{"compound": "Ga3As3H2", "system": "two-dimensional structure, fixed Ga3P3H2 cell", "method": "DFT (PBE)", "calculated band gap [eV]": 1.19}
{"compound": "Na3NbO8", "space_group": "I-42m", "method": "HSE06@PBE", "calculated band gap [eV]": 5.08}
{"compound": "HfTiV2Si4", "space_group": "Pmmm", "method": "DFT (PBEsol)", "calculated band gap [eV]": 0.00}
{"compound": "CdGe2I6", "space_group": "P-3m1", "system": "(0001)-plane biaxial strain: +2%", "method": "rev-vdW-DF2", "calculated band gap [eV]": 1.87}